Computed values

- orthorhombic intermetallic Sc3Ir2Cu (Cmmm, no. 65): r2SCAN+rVV10 N(E) within ~0.2 eV of EF 0.486 states/eV per atom
- LuCuSi (P63mc), +3% biaxial strain in the (0001) plane: r2SCAN meta-GGA N(E) within ~0.2 eV of EF 0.133 states/eV per atom, E(ε) − E(0) 17.39 meV/atom, mean in-plane stress (negative in compression) 5.549 GPa
- orthorhombic intermetallic ZrCd2 (Fddd, no. 70), in the unit cell of ZrSn2: OFR2 N(E) within ~0.2 eV of EF 1.154 states/eV per atom
- Ga2Al2BSb5 (R3m): r2SCAN-L N(E) within ~0.2 eV of EF 0.033 states/eV per atom